Task: estimate the SevenNet-0 (machine-learned potential) result for NbIrCoAl (space group P4mm).
Answer: lowest optical phonon at the zone centre (negative if imaginary) 91.85 cm⁻¹